Simulation summary

Within r2SCAN, Hf₃Si₃N₈ (space group C2) is found to have a CBM effective mass of 0.69 m_e.

Within PET-OMAD-S (machine-learned potential), Sc3Hf2N4 (space group R-3m) is found to have a ΔE_f of -1.88 eV/atom.

Within mBEEF, In₅GaAs₃Sb₃ (space group Pmm2) (+1.5% biaxial strain in the (100) plane, other dimensions held) is found to have a R at 589 nm of 40.01 %, a refractive index at 589 nm of 3.832, a refractive index at 193 nm of 0.905 and an optical extinction coefficient at a wavelength of 193 nm of 2.126.

4H-zinc sulfide was studied in vdW-DF-C09, where its theoretical minimum direct band gap equals 2.283 eV. Experiment gives it a band gap of 3.85 eV (4H).

CeAs₅ (space group P2₁/m) was studied in PBEsol+SOC, where its magnetic moment equals 0.07 μ_B/atom.

Within GLLB-SC, epsilon-indium sulfide (+0.75% uniaxial strain along [0001]) is found to have a hole conductivity effective mass (directional harmonic mean) of 0.756 m_e.

Na₂GeSSe₂ (space group Cmc2₁) was studied in PET-MAD-S 1.6 (machine-learned potential), where its shear modulus (VRH average) equals 10.13 GPa, its aggregate Young's modulus Y (VRH) equals 26.93 GPa, its polycrystalline Poisson's ratio ν (Hill average) equals 0.329, its polycrystalline longitudinal sound velocity equals 3.569 km/s, its polycrystalline transverse sound velocity equals 1.801 km/s and its elastic Debye temperature θ_D equals 199.5 K.

Ti₄Co₃ (space group R-3) was studied in PBEsol, where its ΔE_f equals -0.33 eV/atom.